First-principles data

r2SCAN run on CaPd6Pt6 (#71) finished: interband ε2 (3 eV) = 13, interband ε2 (5 eV) = 5.4
r2SCAN run on Zr3AgGa3 (#12) finished: interband ε2 (0.5 eV) = 76, interband ε2 (0.75 eV) = 40, interband ε2 (1 eV) = 31, interband ε2 (1.25 eV) = 23, interband ε2 (1.5 eV) = 21, interband ε2 (2 eV) = 15
r2SCAN run on Hf3Ni7Si4 (C2/m) finished: interband ε2 (3 eV) = 14, interband ε2 (5 eV) = 9.5
r2SCAN run on Mg4Ag3In2 (#12) finished: interband ε2 (3 eV) = 7.4, interband ε2 (5 eV) = 1.9
r2SCAN run on BaPt3 (#166) finished: interband ε2 (0.5 eV) = 25, interband ε2 (0.75 eV) = 26, interband ε2 (1 eV) = 18, interband ε2 (1.25 eV) = 11, interband ε2 (1.5 eV) = 7.9, interband ε2 (2 eV) = 8.5
r2SCAN run on Li2Ca (#227) finished: interband ε2 (0.5 eV) = 18, interband ε2 (0.75 eV) = 7.1, interband ε2 (1 eV) = 4.0, interband ε2 (1.25 eV) = 2.7, interband ε2 (1.5 eV) = 2.0, interband ε2 (2 eV) = 1.4
r2SCAN run on Ca6PtAg5 (#65) finished: interband ε2 (0.5 eV) = 19, interband ε2 (0.75 eV) = 8.0, interband ε2 (1 eV) = 7.7, interband ε2 (1.25 eV) = 11, interband ε2 (1.5 eV) = 10, interband ε2 (2 eV) = 7.7
r2SCAN run on Zr5CN4 (#166) finished: interband ε2 (3 eV) = 1.9, interband ε2 (5 eV) = 6.9
r2SCAN run on ScIr3B (#221) finished: interband ε2 (3 eV) = 24, interband ε2 (5 eV) = 12
r2SCAN run on Cr4ZnGaC2 (#187) finished: interband ε2 (0.5 eV) = 24, interband ε2 (0.75 eV) = 31, interband ε2 (1 eV) = 50, interband ε2 (1.25 eV) = 42, interband ε2 (1.5 eV) = 29, interband ε2 (2 eV) = 19
r2SCAN+rVV10 run on Ba6Bi2NS (Fm-3m) finished: interband ε2 (0.5 eV) = 16, interband ε2 (0.75 eV) = 5.7, interband ε2 (1 eV) = 0.99, interband ε2 (1.25 eV) = 0.40, interband ε2 (1.5 eV) = 0.29, interband ε2 (2 eV) = 6.0
r2SCAN run on SrYPt4 (F-43m) finished: interband ε2 (0.5 eV) = 37, interband ε2 (0.75 eV) = 37, interband ε2 (1 eV) = 43, interband ε2 (1.25 eV) = 25, interband ε2 (1.5 eV) = 26, interband ε2 (2 eV) = 22